Calculated properties

Cu (111), bare, reaction [C5HF6O2]* + Ru(tmm)(CO)3 → [C5HF6O2]Ru(tmm)(CO)2* + CO (Ru(tmm)(CO)3 = tricarbonyl(trimethylenemethane)ruthenium) at a full inhibitor layer of hexafluoroacetylacetone (enol) (bound by Hhfac → C5HO2F6* + ½ H2; 2.7 per nm²), 1.48 nm² supercell, gas pressure 10 Pa by transition-state theory on r2SCAN+rVV10 (remark: not checked against measurements; an unconfirmed saddle; the separated products may be too high; with estimated vibrations) -> lg(r_net / s⁻¹) per site, competing pathways excluded, T = 150 °C -24.4, lg(r_net / s⁻¹) per site, competing pathways excluded, T = 250 °C -19.9, lg(r_net / s⁻¹) per site, competing pathways excluded, T = 350 °C -16.8
amorphous SiO2 with 4.1×10¹⁴ OH/cm², reaction Ru(tmm)(CO)3 → Ru(tmm)(CO)2* + CO (Ru(tmm)(CO)3 = tricarbonyl(trimethylenemethane)ruthenium) at a full inhibitor layer of pivalic acid (bound by tBuCOOH + OH* → C5H9O2* + H2O; 2.8 per nm²), 1.45 nm² supercell, gas pressure 10 Pa by transition-state theory on ωB97M-V//r2SCAN+rVV10 (remark: not checked against measurements; one patch of a glass that a learned potential made; the slab has a lower form; with estimated vibrations) -> lg(r_net / s⁻¹) per site, competing pathways excluded, T = 150 °C -20.8, lg(r_net / s⁻¹) per site, competing pathways excluded, T = 250 °C -17.2, lg(r_net / s⁻¹) per site, competing pathways excluded, T = 350 °C -14.7
Pt (111), bare, reaction MoCl5 → MoCl4* + Cl* at a full inhibitor layer of acetic acid (bound by AcOH → C2H3O2* + ½ H2; 7.2 per nm²), 1.67 nm² supercell, gas pressure 10 Pa by transition-state theory on optB88-vdW//r2SCAN+rVV10 (remark: not checked against measurements; a surface atom is drawn up, over an unknown barrier; an inhibitor lifts off the surface, over an unknown barrier; an unconfirmed saddle; each molecule is taken to wait as the bound ion; includes a rearrangement of the surface; the adsorbed precursor is ionized, so this holds only at about one per cell; the inhibitors move aside, over an unknown barrier; the product can fall back, so it assumes a further step that takes 1 s; with estimated vibrations) -> lg(r_net / s⁻¹) per site, competing pathways excluded, T = 250 °C -12.6, lg(r_net / s⁻¹) per site, competing pathways excluded, T = 400 °C -12.8, lg(r_net / s⁻¹) per site, competing pathways excluded, T = 550 °C -12.9
Ru (0001), bare, reaction HfCp(NMe2)3 → C11H22HfN3* + H* (by C-H scission; HfCp(NMe2)3 = (cyclopentadienyl)tris(dimethylamido)hafnium) at a full inhibitor layer of trichloro(propyl)silane (bound by Si(nPr)Cl3 → SiC3H7Cl* + 2 Cl*; 1.3 per nm²), 1.57 nm² supercell, gas pressure 10 Pa by transition-state theory on r2SCAN+rVV10 (remark: not checked against measurements; assumes that the H is carried off; the inhibitors move aside, over an unknown barrier; with estimated vibrations) -> lg(r_net / s⁻¹) per site, competing pathways excluded, T = 150 °C -1.0, lg(r_net / s⁻¹) per site, competing pathways excluded, T = 250 °C 1.7, lg(r_net / s⁻¹) per site, competing pathways excluded, T = 350 °C 3.4
amorphous Al2O3 with 7.2×10¹⁴ OH/cm², reaction O-H* + WF6 → O-WF5* + HF at a full inhibitor layer of acetic acid (bound by AcOH + OH* → C2H3O2* + H2O; 5.4 per nm²), 1.11 nm² supercell, gas pressure 10 Pa by transition-state theory on HSE06-D3(BJ)//r2SCAN+rVV10 (remark: not checked against measurements; an unconfirmed saddle; one patch of a glass that a learned potential made; the reference layer relaxed to a lower form; the slab has a lower form; with estimated vibrations) -> lg(r_net / s⁻¹) per site, competing pathways excluded, T = 250 °C -23.5, lg(r_net / s⁻¹) per site, competing pathways excluded, T = 400 °C -18.4, lg(r_net / s⁻¹) per site, competing pathways excluded, T = 550 °C -15.2
non-crystalline Si3N4 with 4.3 surface NH2 and 4.3 surface NH per square nanometer, reaction [C6H4N3]* + Hf(NMe2)4 → NMe2* + [C6H4N3]Hf(NMe2)3 (Hf(NMe2)4 = tetrakis(dimethylamido)hafnium) at a full inhibitor layer of benzotriazole (bound by benzotriazole + NH2* → C6H4N3* + NH3; 3.4 per nm²), 1.16 nm² supercell, gas pressure 10 Pa by transition-state theory on r2SCAN+rVV10 (remark: not checked against measurements; from a constrained structure, not a true saddle; its edge-sharing tetrahedra may be unusually reactive; one patch of a glass that a learned potential made; the final products' energy is unknown; the slab has a lower form; with estimated vibrations) -> lg(r_net / s⁻¹) per site, competing pathways excluded, T = 150 °C -36.9, lg(r_net / s⁻¹) per site, competing pathways excluded, T = 250 °C -31.1, lg(r_net / s⁻¹) per site, competing pathways excluded, T = 350 °C -27.2
bare TiN(100), reaction HfCp2Cl2 → Hf(C5H5)Cl2* + C5H5* (HfCp2Cl2 = dichlorobis(cyclopentadienyl)hafnium), 1.16 nm² cell, gas at 10 Pa by transition-state theory on r2SCAN+rVV10 (remark: this method missed its lab check on sticking probabilities; the path was followed in a higher electronic state) -> lg(r_net / s⁻¹) per site, competing pathways excluded, T = 150 °C -1.7, lg(r_net / s⁻¹) per site, competing pathways excluded, T = 250 °C -0.2, lg(r_net / s⁻¹) per site, competing pathways excluded, T = 350 °C -0.3, lg(r_net / s⁻¹) per site, competing pathways excluded, T = 450 °C -0.3
hydroxylated ZrO2(-111) in the monoclinic phase, with 4.5 bridging OH/nm², reaction [C5H13O2Si]* + Ru(tmm)(CO)3 → [C5H13O2Si]Ru(tmm)(CO)2* + CO (Ru(tmm)(CO)3 = tricarbonyl(trimethylenemethane)ruthenium) at a full inhibitor layer of trimethoxy(propyl)silane (bound by Si(nPr)(OMe)3 + H* → SiC5H13O2* + CH4O; 2.3 per nm²), less one molecule per cell,, 1.33 nm² supercell, gas pressure 10 Pa by transition-state theory on HSE06-D3(BJ)//r2SCAN+rVV10 (remark: not checked against measurements; from a constrained structure, not a true saddle; the final products' energy is unknown; with estimated vibrations) -> lg(r_net / s⁻¹) per site, competing pathways excluded, T = 150 °C -32.2, lg(r_net / s⁻¹) per site, competing pathways excluded, T = 250 °C -25.4, lg(r_net / s⁻¹) per site, competing pathways excluded, T = 350 °C -21.2
W (110), bare, reaction triazole → C2H3N3* (with its ring open; triazole = 1,2,4-triazole), 1.13 nm² supercell, gas pressure 10 Pa by transition-state theory on rev-vdW-DF2//r2SCAN+rVV10 (remark: this method missed its lab check on sticking probabilities; with estimated vibrations) -> lg(r_net / s⁻¹) per site, competing pathways excluded, T = 150 °C 4.5, lg(r_net / s⁻¹) per site, competing pathways excluded, T = 250 °C 4.4, lg(r_net / s⁻¹) per site, competing pathways excluded, T = 350 °C 4.4, lg(r_net / s⁻¹) per site, competing pathways excluded, T = 450 °C 4.4
amorphous HfO2 with 6.7 OH per nm², reaction O-H* + RuCp2 → O-Ru(C5H5)* + CpH (RuCp2 = bis(cyclopentadienyl)ruthenium), 1.19 nm² cell, gas at 10 Pa by transition-state theory on ωB97M-V//r2SCAN+rVV10 (remark: r2SCAN+rVV10 missed its lab check on sticking probabilities; one patch of a glass that a learned potential made) -> lg(r_net / s⁻¹) per site, competing pathways excluded, T = 150 °C -17.2, lg(r_net / s⁻¹) per site, competing pathways excluded, T = 250 °C -13.6, lg(r_net / s⁻¹) per site, competing pathways excluded, T = 350 °C -11.5, lg(r_net / s⁻¹) per site, competing pathways excluded, T = 450 °C -9.9
H-terminated Si(100)-(2×1), one H per surface dimer atom, reaction Si-H* + SiH3Me → Si-SiH2Me* + H2 (SiH3Me = methylsilane), 1.18 nm² supercell, gas pressure 10 Pa by transition-state theory on r2SCAN+rVV10 (remark: this method missed its lab check on sticking probabilities; with estimated vibrations) -> lg(r_net / s⁻¹) per site, competing pathways excluded, T = 150 °C -24.4, lg(r_net / s⁻¹) per site, competing pathways excluded, T = 250 °C -19.4, lg(r_net / s⁻¹) per site, competing pathways excluded, T = 350 °C -16.0, lg(r_net / s⁻¹) per site, competing pathways excluded, T = 450 °C -13.5
amorphous TiO2 with 4.1×10¹⁴ OH/cm², reaction [C6H6N]* + TiCl4 → Cl* + [C6H6N]TiCl3 at a full inhibitor layer of aniline (bound by aniline + OH* → C6H6N* + H2O; 2.7 per nm²), less one molecule per cell,, 1.46 nm² supercell, gas pressure 10 Pa by transition-state theory on HSE06-D3(BJ)//r2SCAN+rVV10 (remark: not checked against measurements; from a constrained structure, not a true saddle; in the adsorbed product the ligand only bridges to the surface; one patch of a glass that a learned potential made; the products lie above the transition state; with estimated vibrations) -> lg(r_net / s⁻¹) per site, competing pathways excluded, T = 150 °C -9.6, lg(r_net / s⁻¹) per site, competing pathways excluded, T = 250 °C -4.2, lg(r_net / s⁻¹) per site, competing pathways excluded, T = 350 °C -0.6